DFT results

When boron atom replacing indium in a free-standing InSe monolayer is calculated with r2SCAN+rVV10 (remark: such values missed their lab check), the transition level above valence band (+2/+1) is -0.54 eV, the transition level below conduction band (+2/+1) is 2.61 eV, the transition level relative to the vacuum level (+2/+1) is -6.81 eV, the transition level above valence band (+1/0) is -0.10 eV, the transition level below conduction band (+1/0) is 2.17 eV and the transition level relative to the vacuum level (+1/0) is -6.37 eV.
When an Al atom (in C2H6Al; bonded to 2 C, and to 2 O of the surface) of reacted AlMe3 (split into C2H6Al (on O) and CH3 (on Si)) on dehydrated a-SiO2 (strained, exposed Si sites, 1.4 free OH nm⁻²) (coverage 0.69 per nm²) is calculated with r2SCAN on r2SCAN+rVV10 geometries (remark: one small patch, and a learned potential made the glass; the surface is metastable, as it has a lower form; other products may be lower), the Bader charge of Al (ground state) is 2.37 e, the Bader charge of Al (with the core hole, counting its charge) is 2.58 e and the adsorbate's gain of Bader electrons with the core hole (which overstates the charge transfer) is 0.26.
We ran one-shot HSE06 on r2SCAN+rVV10 orbitals and geometries on a free-standing (100) film of 6 cation layers cut from monoclinic (P21/c) Hf0.5Zr0.5O2 (Hf and Zr in alternate planes, with 1 NH3 taken up on each face per 27 Å² cell) (remark: not checked against measurements; sensitive to the arrangement of H) and found that its change in ionisation energy from the bare film (from the bulk band edge, mean of both faces) is -2.00 eV.
We ran RPBE//r2SCAN+rVV10 on the reaction InBr2* + F* → In vacancy + InFBr2(g) at a top In atom (originally bonded to 6 F) on InF3(01-12) (1.17 nm² cell) (remark: not checked against measurements; a state may be metastable) and found that its desorption energy of the etch product is 1.97 eV.
When the Au(Ga) defect in beta-gallia (charge 0, on the Ga site with 6 O at 1.94 to 2.07 Å, atom: O with 2 Ga at 1.79 to 1.86 Å, 2.5 Å from the defect) is calculated with r2SCAN ΔSCF (remark: such values missed their lab check), the core-level O 1s binding-energy shift (relative to the same site in the perfect crystal) is -1.15 eV, the core-level O 1s binding-energy shift (relative to the mean over O's sites in the perfect crystal) is -1.37 eV, the initial-state part of the O 1s shift (relative to the same site in the perfect crystal) is -0.96 eV and the final-state (screening) part of the O 1s shift (relative to the same site in the perfect crystal) is -0.19 eV.
We ran r2SCAN+rVV10//rev-vdW-DF2 on the reaction Mo((CH3)3CNH)((CH3)3CN)(NH3)* → Mo((CH3)3CNH2)((CH3)3CN)(NH2)* on Mo/N-terminated β-Mo2N(001) (remark: the same calculation in rev-vdW-DF2 missed its lab check; the program warned about an electronic state; further bonds break past the saddle) and found that its activation barrier from the adsorbed reactant is 1.21 eV.
We ran transition-state theory on r2SCAN+rVV10 on the reaction Mg(C5H5)2(g) + H* → MgC5H5* + C5H6(g) (exchange with a surface group; the molecule's C atom bonds to the surface group's H atom, and the rest of the molecule stays on the surface) at a surface P atom on In0.5Ga0.5P(001)-(2×2), H-covered (one H on each dimer, 1.28 nm² cell) (remark: not checked against measurements; one random arrangement of the alloy; the products lie above the transition state) and found that its log10 of the rate constant of crossing the barrier in s⁻¹ (from the adsorbed state, 400 °C) is 7.9, its log10 of the rate constant of crossing the barrier in s⁻¹ (from the adsorbed state, 550 °C) is 8.8 and its log10 of the rate constant of crossing the barrier in s⁻¹ (from the adsorbed state, 700 °C) is 9.5.
When a 2-atom Co cluster on monolayer 1T-HfS2 (unreacted with the surface) is calculated with rev-vdW-DF2 (remark: the same calculation in r2SCAN+rVV10 missed its lab check; rests on an intact structure that is metastable against reacting with the surface), the energy of the heaped or upright form less the flat-lying form is 1.68 eV.
We ran detailed balance with unit sticking on rev-vdW-DF2 on adsorbed CH3CH2CH3 on silicon-terminated MoSi2(10-11) (hexagonal polymorph) (remark: this method missed its lab check on binding energies) and found that its log10 of the desorption rate constant in s⁻¹ (200 °C) is 11.9, its log10 of the desorption rate constant in s⁻¹ (300 °C) is 12.3 and its log10 of the desorption rate constant in s⁻¹ (400 °C) is 12.6.
When single Y atom on freestanding pristine monolayer 1H-NbS2 (where it lands, in a periodic sheet of 48 atoms) is calculated with rev-vdW-DF2, the work function (on the atom's side) is 4.67 eV.
When the F(i)–H(i) pair in zinc-blende Si0.5Ge0.5 (an ordered alloy, in its lowest form at each charge) is calculated with r2SCAN meta-GGA (remark: not checked against measurements), the lowest principal value of the elastic dipole (positive if it expands the crystal) (charge 0) is 8.3 eV, the middle principal value of the elastic dipole (positive if it expands the crystal) (charge 0) is 8.3 eV and the highest principal value of the elastic dipole (positive if it expands the crystal) (charge 0) is 11.0 eV.
When BN(C(CH3)(NCH3))(CH3)(ad) on the cobalt (0001) crystal face is calculated with RPBE//rev-vdW-DF2 (remark: the same calculation in rev-vdW-DF2 missed its lab check), the formation energy (against BH3(g), NH3(g), CH4(g) and H2(g)) is 3.74 eV.
When the reaction Mo(NMe2)4 → C8H23MoN4* + H* (by C-H scission, on the surface's metal atoms; Mo(NMe2)4 = tetrakis(dimethylamido)molybdenum) at a full inhibitor layer of aniline (bound by aniline → C6H6N* + ½ H2; 4.5 per nm²), less one molecule per cell, on clean TiN(100) (1.78 nm² cell, gas at 10 Pa) is calculated with transition-state theory on optB88-vdW//r2SCAN+rVV10 (remark: not checked against measurements; from a constrained structure, not a true saddle; other bonds change too; with estimated vibrations), the log10 of the reverse rate constant in s⁻¹ (250 °C) is 7.9.
We ran r2SCAN meta-GGA on the Al(Ga)–O(i) pair in monoclinic indium gallium zinc oxide (InGaZnO4) in P2/m (with its cations ordered, in its lowest form at each charge) (remark: not checked against measurements) and found that its relaxation volume (charge +2, Fermi level at the valence band top) is 13.1 Å³, its relaxation volume (charge +2, Fermi level at the conduction band bottom) is 19.4 Å³, its slope of the formation energy with tensile biaxial strain in the (001) plane (charge +2, Fermi level at the valence band top) is 45 meV/% and its slope of the formation energy with tensile strain under uniaxial stress along [100] (charge +2, Fermi level at the valence band top) is -79 meV/%.
We ran ωB97M-V//ωB97X-D3(BJ) on gaseous GaMe2F (name: fluorodimethylgallium) (remark: not checked against measurements) and found that its adiabatic ionization energy is 9.59 eV, its adiabatic electron affinity is 0.16 eV and its anion vertical detachment energy is 1.12 eV.
We ran r2SCAN+rVV10//rev-vdW-DF2 on the reaction N2H4* → NH2NH* + H* on Rh(111) precovered with 7.9 NH per nm² (1.01 nm² cell) (remark: the same calculation in rev-vdW-DF2 missed its lab check on clean surfaces' barriers; the layer rearranges into a higher form than its reference, and a lower one may exist; the slab's lower magnetic state isn't used) and found that its activation barrier from the adsorbed reactant is 1.27 eV, its reverse activation barrier from the separately adsorbed products is 0.64 eV, its energy of the transition state relative to the gas-phase reactant is 0.51 eV and its energy of the transition state less that on the clean surface, both relative to the gas is 1.40 eV.
We ran r2SCAN meta-GGA on H interstitial near the amorphous SiO2/amorphous InGaZnO4 interface (1.5 Å into the amorphous SiO2 from interface 1, bonded to 1 O at charge +1, bonded to 1 In + 1 Zn at charge -1) (remark: one site in one model; one charge is only metastable; not converged with the cell's size; its depth differs with its charge; the same calculation in HSE06 missed its lab check) and found that its transition level above valence band of amorphous InGaZnO4 (+1/-1) is 3.27 eV.
We ran transition-state theory with Eckart tunneling on ωB97M-V//ωB97X-D3(BJ) on the gas-phase abstraction Ni(acac)2 + CH3 → Ni(CH3C(O)CHC(CH2)O)(acac) + CH4 (acac: acetylacetonate) (remark: not checked against measurements; a ground state's spin is unsure) and found that its log10 of the rate constant in cm³ molecule⁻¹ s⁻¹ (100 °C, high-pressure limit) is -18.4, its log10 of the rate constant in cm³ molecule⁻¹ s⁻¹ (200 °C, high-pressure limit) is -17.5, its log10 of the rate constant in cm³ molecule⁻¹ s⁻¹ (300 °C, high-pressure limit) is -16.8 and its log10 of the rate constant in cm³ molecule⁻¹ s⁻¹ (400 °C, high-pressure limit) is -16.3.
When Ge (Fd-3m) doped with 1.56 at.% substitutional Te (6.8×10²⁰ cm⁻³) (periodic array of neutral dopants, at the undoped r2SCAN lattice, no spin-orbit coupling, conduction band edge taken at L) is calculated with r2SCAN meta-GGA (remark: the same calculation in HSE06 missed its lab check; the band edge that is followed isn't the host's outermost in this method), the calculated change in the band gap on doping (between the host-like band edges) is -0.009 eV.
We ran a collision-limit estimate on PBE0-D3(BJ) on the gas-phase reaction W(CO)5(SMe2) → W(CO)5 + Me2S (remark: not checked against measurements) and found that its log10 of an upper bound on the high-pressure rate constant in s⁻¹ (200 °C) is 0.9, its log10 of an upper bound on the high-pressure rate constant in s⁻¹ (300 °C) is 4.0 and its log10 of an upper bound on the high-pressure rate constant in s⁻¹ (400 °C) is 6.2.
We ran r2SCAN meta-GGA on an unsaturated bond on a Ge atom bonded to three other Ge atoms, close to the interface of GeO2 on Ge(001), model 2 (0.0 Å into the Ge from interface 2) (remark: one site in one model; the same calculation in HSE06 failed its lab check on Si and SiC) and found that its effective correlation energy U (charge 0) is 0.36 eV.
When InGaZnO4 (space group R3m) doped with 1.4×10²¹ cm⁻³ W on 11.1% of the Zn sites (crystal with Ga and Zn in separate layers, periodic array of neutral dopants, at the undoped r2SCAN lattice, site symmetry m, no spin-orbit coupling) is calculated with HSE06 on r2SCAN geometries (remark: this method missed its lab check), the Fermi level above the valence band edge is 4.809 eV, the rise of the absorption edge is 1.819 eV, the optical effective mass of the electrons is 0.597 m_e and the unscreened plasma energy is 2.51 eV.
When dissolved Zn in HfN in Fm-3m (rich limits set by the pure elements or spontaneous vacancies, ignoring other compounds) is calculated with RPBE on r2SCAN geometries (remark: not checked against measurements), the equilibrium activation energy of diffusion as an interstitial, from its most stable site (Hf-rich) is 7.93 eV and the equilibrium activation energy of diffusion as an interstitial, from its most stable site (N-rich) is 8.69 eV.
We ran r2SCAN+rVV10 on r2SCAN geometries on Au_i in amorphous As2Se3 (charge +1, Fermi level at mid-gap, mean over cells' lowest sites) (remark: not checked against measurements; a learned potential made the glass; the guest binds to a flaw of the glass in some cells) and found that its solution energy (against bulk Au) is 0.27 eV and its solution energy (against a free Au atom) is -3.55 eV.